First-principles data

We ran PET-OMAD-S (machine-learned potential) on MgRu2Ge2 (space group I4/mmm) (remark: without LO-TO splitting) and found that its highest optical phonon frequency at Γ is 293 cm^-1.